{"compound": "Rb₂LiScCl₆", "space_group": "No. 225", "method": "HSE06", "calculated E_gap [eV]": 5.35}
{"compound": "AcTeSe", "space_group": "No. 129", "method": "r²SCAN+rVV10", "calculated E_gap [eV]": 0.00}
{"compound": "LiBa₂CuTe₄", "space_group": "No. 115", "method": "r²SCAN", "width of the transparency window above the lowest plasmon [eV]": 0.00, "width of the hyperbolic energy window [eV]": 1.46, "C* (CIE L*C*h)": 14, "perceptual lightness L*": 48, "CIELAB a*": 3, "colour coordinate b*": -13}
{"compound": "Rb₂ZrPdAs₂", "space_group": "No. 115", "method": "r²SCAN+rVV10", "atomic volume [Å³/atom]": 26.8}